We ran PET-MAD (a learned potential, unrelaxed) on the In-doped a-Ti0.33(Si,Ge)0.67 contact on Si0.5Ge0.5 (sample 3, dopant on Si site 1 in the film, next to 2 Ge + 2 Si) and found that its E_seg relative to the bulk is 0.0248 eV.
When P substituting for Si in atomic plane 2 of the interface between amorphous Ti0.50(Si,Ge)0.50 and Si0.5Ge0.5 (site 2, coordinated by 2 Ge and 2 Si, sample 3) is calculated with r²SCAN (VASP, relaxed), the E_seg relative to the bulk is -0.791 eV, the change in electron Schottky barrier height is -0.101 eV and the volume change on adding the dopant is 4.72 Å3.
When substitutional P on Si site 2 (5 Ti and 2 Si neighbors) in the film of the amorphous Ti0.50Si0.50/Si contact (sample 23) is calculated with PET-MAD (a learned potential, unrelaxed), the E_seg relative to the bulk is -0.783 eV.
When B for Si in plane 3 (site 1, with 4 Si as neighbours) at a contact of amorphous Ti0.33Si0.67 on Si, sample 2 is calculated with r²SCAN (our DFT code, unrelaxed), the E_seg relative to the bulk is -0.5 eV and the change in electron Schottky barrier height is 0.484 eV.
When Se for Ge in the film (site 12, with 4 Ti and 2 Ge as neighbours) at a contact of amorphous Ti0.50(Si,Ge)0.50 on Si0.5Ge0.5, wide sample 7 is calculated with r²SCAN (our DFT code, on VASP's structure, force limit: 0.01), the E_seg relative to the bulk is -2.20 eV and the change in electron Schottky barrier height is -0.0754 eV.
We ran PET-MAD (a learned potential, unrelaxed) on substitutional Sb on Ge site 2, coordinated by 1 Ti, 2 Ge and 2 Si, in atomic layer 1 of the Si0.5Ge0.5/amorphous Ti0.62(Si,Ge)0.38 interface (sample 1) and found that its E_seg relative to the bulk is -0.726 eV.
When a-Ti0.50Si0.50/Si (contact sample 17, dopant: S_Si, plane 2, site 1, NN: 4 Si) is calculated with r²SCAN (VASP, relaxed), the E_seg relative to the bulk is -1.68 eV, the change in electron Schottky barrier height is -0.322 eV and the volume change on adding the dopant is 2.68 Å3.
We ran r²SCAN (VASP, relaxed) on the C dopant in a void of the amorphous Ti0.33Si0.67 contact layer on Si (sample 4, site 1, no neighboring atoms) and found that its E_seg relative to the bulk is 0.868 eV, its change in electron Schottky barrier height is -0.0968 eV and its volume change on adding the dopant is -4.26 Å3.